Simulation summary

Compound, Symmetry, Theory, Remark, Result
Sr3Cr2NbO9, P-3m1, hybrid DFT (HSE06), -, calculated least direct gap 1.34 eV
NbPtAl, P63/mmc, DFT (r2SCAN), -, field gradient Vzz (Pt) 9.77 ×10²¹ V/m²; field gradient's asymmetry (Pt) 0.00
Sr2MnSnSe5, Cmc21, DFT (r2SCAN), -, magnon bandwidth 15 meV; fastest magnon speed 9.2 km/s
ZrRu(110) [Pm-3m] on a Pb2ZrTiO6(100) [I4mm] [perovskite (110)] substrate, -, r²SCAN+rVV10, this method failed a lab check: work of separation, work of separation 2.81 J/m²